{"formula": "triclinic TeSe", "sg": "No. 1", "xc": "DFT-r2SCAN", "ΔHf [eV per atom]": -0.01}
{"formula": "orthorhombic Hf₄C₃", "sg": "No. 65", "case": "spin-orbit: if heavy", "xc": "Ziman's formula (on r2SCAN's electron-phonon coupling, with PBEsol's spin-orbit correction)", "temperature coefficient of the phonon-limited resistivity at 300 K (r2SCAN, with any spin-orbit correction) [% per K]": 0.466}
{"formula": "tetragonal MoGeSi", "sg": "No. 129", "xc": "DFT-r2SCAN", "elastic shear modulus [GPa]": 171, "tensile modulus [GPa]": 396}
{"formula": "tetragonal LaNiN", "sg": "No. 131", "xc": "DFT-r2SCAN", "ΔHf [eV per atom]": -0.95}
{"formula": "orthorhombic VSi₂", "sg": "No. 22", "xc": "DFT-r2SCAN", "net magnetic moment μ [μ_B/atom]": 0.00}
{"formula": "orthorhombic MnFeNi₂B₄", "sg": "No. 25", "xc": "DFT-r2SCAN", "remark": "the magnetic order is undecided", "maximum magnetic moment on an individual atom [Bohr magnetons]": 2.04, "Js [T]": 0.09, "Fermi-level spin polarization magnitude [%]": 23, "min(E_non-FM) − EFM [meV per magnetic atom]": -71}
{"formula": "cubic PdO₂", "sg": "No. 205", "xc": "r2SCAN+rVV10", "net magnetic moment μ [μ_B/atom]": 0.00}
{"formula": "(109) tetragonal Sr₇Bi₂F₁₀ surface", "sg": "No. 139", "xc": "DFT-r2SCAN", "workfunction [eV]": 2.53}